First-principles data

With BEEF-vdW on rev-vdW-DF2 geometries, we obtain for an ordered monolayer of the amine C10H6F17N (R-NH2 → RNH2*, R = 1H,1H,2H,2H-perfluorodecyl) on pristine (101̄0) surface of wurtzite ZnO (2.39 molecules per nm², 2 per cell) (remark: not checked against measurements) a SAM formation energy per molecule vs the unfunctionalized surface and gas-phase precursor (negative if exothermic) of -2.01 eV.